PET-OMat-S (machine-learned potential) gives Ta₃Mo₄ (R-3m, rhombohedral) an enthalpy of formation of -0.18 eV per atom.

PET-OMat-S+D3(BJ) (machine-learned potential) predicts that Ti₃Fe₅RuGe₃ (Imm2, orthorhombic) has an enthalpy of formation of -0.59 eV per atom.

SevenNet-l3i5 (machine-learned potential) predicts that MgCoZn₁₂ (C2/m, monoclinic) has an enthalpy of formation of -0.08 eV per atom.

RPA@r²SCAN gives ordered HfTe₀.₅Se₀.₅ (Pc, monoclinic) an enthalpy of formation of -0.93 eV per atom.

TM gives KBiTe₂ (R-3m, rhombohedral) (remark: doubtful: it includes the strain energy of another functional's geometry) an enthalpy of formation of -0.65 eV per atom.

r2SCAN gives BaCa4Te3Se2 (Cm) an enthalpy of formation of -2.07 eV per atom.

mBEEF predicts that Ca₃Mg₂In₂ (Immm, orthorhombic) (remark: doubtful: it includes the strain energy of another functional's geometry) has an enthalpy of formation of -0.33 eV per atom.

r²SCAN+SOC predicts that Au₄Al (Cmmm, orthorhombic) has an enthalpy of formation of -0.19 eV per atom.

optB88-vdW gives Ba₃Sr₂Ca (Cmmm, orthorhombic) (remark: doubtful: it includes the strain energy of another functional's geometry) an enthalpy of formation of 0.02 eV per atom.

HSE06 predicts that ordered Zr₀.₈Ti₀.₂C (I4/mmm, tetragonal) (remark: doubtful: it includes the strain energy of another functional's geometry) has an enthalpy of formation of -0.96 eV per atom.

SevenNet-0+D3(BJ) (machine-learned potential) gives BaBi₂O₄ (R-3m, rhombohedral) an enthalpy of formation of -1.74 eV per atom.

MACE-MPA-0 (machine-learned potential) gives MnFe2Co8Ni (Cmm2) an enthalpy of formation of 0.02 eV per atom.

PBEsol gives Pt₈Sn (I4/mmm, tetragonal) an enthalpy of formation of -0.17 eV per atom.

PBEsol gives Pd4Au4Ag (I4/mmm) an enthalpy of formation of -0.08 eV per atom.

PET-OMat-S (machine-learned potential) gives a two-dimensional crystal of Hf₂TaSSe₅ (Cm, monoclinic) (layer number N = 1) (remark: doubtful: it includes the strain energy of another functional's geometry) an enthalpy of formation of -1.18 eV per atom.

SevenNet-l3i5 (machine-learned potential) gives Ni3AgAl4 (P4/mmm) an enthalpy of formation of -0.54 eV per atom.